DFT results

[r2SCAN] Zr4N3 in I4/mmm, no. 139, (100) surface plane, 4.5 Å film (remark: doubtful): WF = 2.49 eV
[r2SCAN] Zr4In2N in I4_1/amd, no. 141, (110) surface plane, 7.8 Å film: WF = 3.50 eV
[PBEsol] Ta5Mo in P-3m1, no. 164, (10-10) surface plane, 15.9 Å film: WF = 3.91 eV
[HISS] TiNb2CN2 in I4/mmm, no. 139, (110) surface plane, 4.3 Å film: WF = 2.76 eV
[HISS] YZnSn2, film, in (100) orientation,, about 9 Å thick, with Si for the outermost Sn: WF = 3.89 eV
[PBEsol] Sc3BiTe2 in Immm, no. 71, (001) surface plane, 6.2 Å film: WF = 3.23 eV
[LDA] Zr2AlC in R-3m, no. 166, (11-20) surface plane, 6.6 Å film: WF = 3.34 eV
[PBEsol] NbRu4CuAl4 in Amm2, (010) surface, 4.2 Å film: WF = 4.73 eV
[r2SCAN] YHf2Zr3N6 in C2/m, no. 12, (100) surface plane, 6.9 Å film: WF = 2.27 eV
[HSE06] V5Au in Cmmm, no. 65, (100) surface plane, 6.5 Å film: WF = 4.82 eV
[r2SCAN] Y8Ti, film, in (100) orientation,, about 10 Å thick ({110} on the underlying cubic axes), with Sc for the outermost Y: WF = 3.33 eV
[HSE06] NbPt4Pd2, film, in (110) orientation,, about 11 Å thick (on the ordered crystal's own axes): WF = 5.06 eV
[r2SCAN] TiNbNi in Ima2, no. 46, (010) surface plane, 9.1 Å film: WF = 3.50 eV
[HSE06] Ru2Si in C2/m, no. 12, (001) surface plane, 10.8 Å film: WF = 4.43 eV
[PBEsol] MgYAu2 in P4/mmm, no. 123, (110) surface plane, 4.8 Å film: WF = 3.57 eV
[optPBE-vdW] Co2PtNi3 in Amm2, (010) surface, 5.1 Å film: WF = 4.92 eV
[HSE06] BaPd2Au in R-3m, no. 166, (10-10) surface plane, 8.0 Å film: WF = 3.51 eV
[PBEsol] RbO3 in P2_1/c, no. 14, (010) surface plane, 8.5 Å film: WF = 4.00 eV
[r2SCAN+rVV10] Ba2NiCu in R3m, no. 160, (11-20) surface plane, 8.6 Å film: WF = 2.49 eV
[WC] Sc2SeS in R3m, (11-20) surface, 9.1 Å film: WF = 3.30 eV
[HISS] ScTa2Ru in Immm, (010) surface, 9.0 Å film: WF = 4.57 eV
[LDA] CaY8 in I4/mmm, no. 139, (110) surface plane, 22.6 Å film: WF = 2.22 eV
[PBEsol] UNi2In in Fm-3m, no. 225, (110) surface plane, 6.8 Å film: WF = 3.22 eV
[HSE06] Ti2Al3 in P4/m, no. 83, (110) surface plane, 13.3 Å film: WF = 3.70 eV